## YRh2Zn3 [P6/mmm]
HSE12s+SOC results
N(E) within ~0.2 eV of EF: 0.460 states/eV per atom

## tetragonal Y2TiIr3 [P4/mmm, no. 123]
DFT-PBEsol results
N(E) within ~0.2 eV of EF: 0.493 states/eV per atom
Voigt–Reuss–Hill shear modulus: 63.23 GPa
Young's modulus (Voigt–Reuss–Hill average): 168.2 GPa
second-order elastic constant C11: 248.0 GPa
second-order elastic constant C12: 100.2 GPa
second-order elastic constant C13: 128.4 GPa

## tetragonal SrPtGe3 [I4mm, no. 107], (001) in-plane biaxial strain of -4.5%
DFT-PBEsol results
N(E) within ~0.2 eV of EF: 0.249 states/eV per atom
E_strain: 33.55 meV atom⁻¹
⟨σ∥⟩ (tension positive): -6.375 GPa

## tetragonal Mg2Sc2Li [I4/mmm, no. 139], (100) in-plane biaxial strain of +1%
MVS results
remark: doubtful: the average over energy may be far from the value at the Fermi level itself, and can even change the other way
N(E) within ~0.2 eV of EF: 0.729 states/eV per atom

## tetragonal Ti5Co4Ag [P4/mmm, no. 123]
DFT (LDA) results
N(E) within ~0.2 eV of EF: 1.366 states/eV per atom
degree of spin polarisation around EF: 2.05 %
largest atomic spin magnetic moment: 0.267 Bohr magnetons

## triclinic Zn2In2GaGe [P1, no. 1]
DFT (r2SCAN) results
N(E) within ~0.2 eV of EF: 0.312 states/eV per atom

## Sc2Ni6B [Fm-3m], +2.4% uniaxial strain along [110]
rMS-RPBEl results
N(E) within ~0.2 eV of EF: 0.595 states/eV per atom

## TiPt2S2Se4 [P-3m1], +2% biaxial strain in the (0001) plane, other dimensions held
GFN1-xTB (tight binding) results
remark: doubtful: it relaxed to a cell whose proportions differ from the given one's by over 8%
N(E) within ~0.2 eV of EF: 1.194 states/eV per atom
E_strain: 6.129 meV atom⁻¹
⟨σ∥⟩ (tension positive): 2.821 GPa

## hcp Ru [P6_3/mmc, no. 194], (0001) in-plane biaxial strain of +0.8%
MS-PBEl results
N(E) within ~0.2 eV of EF: 0.762 states/eV per atom
average band velocity magnitude at EF: 6.963 10⁵ m/s
E_strain: 3.599 meV atom⁻¹
⟨σ∥⟩ (tension positive): 5.528 GPa

## monoclinic Pd3Au2Ga2 [C2/m, no. 12], -1% axial strain in the [001] direction
vdW-DF2 results
remark: doubtful: the cells may differ in a second way, such as a distortion that only some of them made, so their differences needn't come from the stated change
N(E) within ~0.2 eV of EF: 0.347 states/eV per atom

## tetragonal Co2Al3 [I4/mmm, no. 139]
BLYP results
N(E) within ~0.2 eV of EF: 0.432 states/eV per atom
degree of spin polarisation around EF: 4.50 %
largest atomic spin magnetic moment: 0.536 Bohr magnetons

## tetragonal V2PdLi [P4/mmm, no. 123]
HSEsol results
N(E) within ~0.2 eV of EF: 0.572 states/eV per atom

## A15 V3Ge [Pm-3n, no. 223], +3% strain along the [110] axis, no transverse cell relaxation
DFT-PBEsol results
N(E) within ~0.2 eV of EF: 1.473 states/eV per atom
E_strain: 8.829 meV atom⁻¹
uniaxial stress (+ tensile, − compressive): 7.686 GPa

## cubic TiMoMn4 [F-43m, no. 216], (001) in-plane biaxial strain of +0.8%
DFT (r2SCAN) results
remark: doubtful: the average over energy may be far from the value at the Fermi level itself, and can even change the other way
N(E) within ~0.2 eV of EF: 1.457 states/eV per atom

## orthorhombic TaNiSi2 [Cmcm, no. 63], with the lattice vectors of ZrNiSi2
DFT-PBEsol results
N(E) within ~0.2 eV of EF: 0.462 states/eV per atom
Voigt–Reuss–Hill shear modulus: 47.15 GPa
Young's modulus (Voigt–Reuss–Hill average): 126.7 GPa
Poisson's ratio (Voigt–Reuss–Hill average): 0.343
longitudinal acoustic velocity (polycrystalline average): 4.804 km s⁻¹
S-wave velocity of the polycrystalline material: 2.347 km s⁻¹

## anti-CdI2-type Ti2O [P-3m1, no. 164], -3% axial strain in the [1-100] direction
SCAN results
N(E) within ~0.2 eV of EF: 0.342 states/eV per atom
average band velocity magnitude at EF: 4.017 10⁵ m/s